tetragonal CsAsTeO6 (#91); HSE06; calculated least direct gap: 2.03 eV
orthorhombic SrBC2Cl (#40); HSE06; calculated least direct gap: 0.67 eV
SeOBr2 (P-1); HSE06+D3; calculated least direct gap: 3.39 eV; density: 3.86 g/cm³ [experiment: SeOBr2 (phase not stated): density = 3.38 g/cm³ (298 K)]
rhombohedral TlSmS2 (#166); HSE06 (remark: 4f levels left out); calculated least direct gap: 3.04 eV